Simulation summary

SbVSe4 (P2/m)
functional: PBE+D3(BJ)
formation energy per atom: -0.39 eV per atom

orthorhombic WP<sub>2</sub> (Cmc2<sub>1</sub>)
functional: AM05
remark: doubtful: it includes the strain energy of another functional's geometry
formation energy per atom: -0.48 eV per atom

BaSrZnTeO6 (F-43m)
functional: MACE-MPA-0 (machine-learned potential)
formation energy per atom: -2.13 eV per atom

orthorhombic Fe<sub>3</sub>NiAsP (Pmn2<sub>1</sub>)
functional: WC
remark: doubtful: it includes the strain energy of another functional's geometry
formation energy per atom: -0.34 eV per atom

hexagonal Mn<sub>3</sub>Pt (P6<sub>3</sub>/mmc)
functional: r²SCAN
formation energy per atom: 0.15 eV per atom

monoclinic Li<sub>2</sub>GeSe<sub>2</sub>S (Cc)
functional: r²SCAN
remark: doubtful: it includes the strain energy of another functional's geometry
formation energy per atom: -0.93 eV per atom

monoclinic Sn<sub>2</sub>Pb<sub>6</sub>Se<sub>5</sub>S<sub>3</sub> (Pm)
functional: r²SCAN
remark: doubtful: it includes the strain energy of another functional's geometry
formation energy per atom: -0.60 eV per atom

zinc blende TaC
functional: rev-vdW-DF2
remark: doubtful: it includes the strain energy of another functional's geometry
formation energy per atom: -0.11 eV per atom
lab value: TaC (fcc metal sublattice, Fm-3m): formation enthalpy = -140 kJ/mol (298 K)

monoclinic ZrSe<sub>3</sub> (P2<sub>1</sub>/m)
functional: r2SCAN+rVV10
remark: doubtful: it includes the strain energy of another functional's geometry
formation energy per atom: -1.24 eV per atom

monoclinic Ni<sub>3</sub>Al<sub>4</sub> (C2/m)
functional: GGA-PBEsol
remark: doubtful: it includes the strain energy of another functional's geometry
formation energy per atom: -0.36 eV per atom

tetragonal TiIn (P4/mmm)
functional: PBE+rVV10L
remark: doubtful: it includes the strain energy of another functional's geometry
formation energy per atom: -0.17 eV per atom

trigonal MoSSe (P-3m1), two-dimensional (2D) nanosheet, layer number N = 1
functional: PET-OMat-S (machine-learned potential)
remark: doubtful: it includes the strain energy of another functional's geometry
formation energy per atom: -0.78 eV per atom

monoclinic TaNbWSe<sub>6</sub> (Cm)
functional: DFT-LDA
remark: doubtful: it includes the strain energy of another functional's geometry
formation energy per atom: -0.75 eV per atom

monoclinic SnSi<sub>2</sub>Ge<sub>3</sub>C<sub>6</sub> (Cm)
functional: r²SCAN
formation energy per atom: 0.22 eV per atom

rhombohedral MoSeTe (R3m)
functional: GGA-PBEsol
remark: doubtful: it includes the strain energy of another functional's geometry
formation energy per atom: -0.49 eV per atom

Ba2OI2 (Ibam)
functional: GGA-PBE
formation energy per atom: -2.32 eV per atom

monoclinic In<sub>2</sub>Ga<sub>4</sub>PAs<sub>5</sub> (Pm)
functional: GGA-PBE
formation energy per atom: -0.30 eV per atom

hexagonal Rb<sub>2</sub>CO<sub>3</sub> (P6<sub>3</sub>/mcm)
functional: MS2
remark: doubtful: it includes the strain energy of another functional's geometry
formation energy per atom: -1.69 eV per atom
lab value: Rb2CO3 (P21/c): formation enthalpy = -269.6 kcal/mol (298 K)

monoclinic Hf<sub>2</sub>ZrNb<sub>2</sub>S<sub>10</sub> (Cm)
functional: MACE-MPA-0 (machine-learned potential)
remark: doubtful: it includes the strain energy of another functional's geometry
formation energy per atom: -1.29 eV per atom

monoclinic In<sub>2</sub>Ga<sub>3</sub>AlSb<sub>6</sub> (Cm)
functional: r2SCAN+D4
remark: doubtful: it includes the strain energy of another functional's geometry
formation energy per atom: -0.19 eV per atom

monoclinic Cs<sub>2</sub>H<sub>4</sub>AsPO<sub>8</sub> (Pm)
functional: MACE-MPA-0 (machine-learned potential)
formation energy per atom: -1.77 eV per atom

monoclinic BaGa<sub>4</sub>Se<sub>7</sub> (Pc)
functional: PBE+D4
remark: doubtful: it includes the strain energy of another functional's geometry
formation energy per atom: -0.86 eV per atom

orthorhombic SiGe (Imm2)
functional: GGA-PBE
remark: doubtful: it includes the strain energy of another functional's geometry
formation energy per atom: 0.03 eV per atom

monoclinic Ta<sub>3</sub>NbBi<sub>4</sub> (C2)
functional: GGA-PBEsol
formation energy per atom: 0.54 eV per atom

orthorhombic Rb<sub>2</sub>AgInBr<sub>3</sub>Cl<sub>3</sub> (Fmm2)
functional: GGA-PBEsol
formation energy per atom: -1.31 eV per atom

orthorhombic WMoGe<sub>2</sub>Si<sub>2</sub> (Amm2)
functional: PET-OMAD-S (machine-learned potential)
formation energy per atom: -0.31 eV per atom

hexagonal SiSn (P-6m2)
functional: GGA-PBEsol
remark: doubtful: it includes the strain energy of another functional's geometry
formation energy per atom: 0.13 eV per atom

orthorhombic TiTaNbC<sub>3</sub> (Imm2)
functional: GGA-PBE
formation energy per atom: -0.77 eV per atom

orthorhombic YNiPt<sub>4</sub> (Cmmm)
functional: GGA-PBEsol
formation energy per atom: -0.65 eV per atom

triclinic SnGe<sub>3</sub>S<sub>6</sub>Se<sub>2</sub> (P1)
functional: r²SCAN
formation energy per atom: -0.40 eV per atom

monoclinic HfTi (C2/m)
functional: WC
remark: doubtful: it includes the strain energy of another functional's geometry
formation energy per atom: 0.04 eV per atom

Cd6Se3Te2S (Cm)
functional: PET-OMAD-S (machine-learned potential)
formation energy per atom: -0.50 eV per atom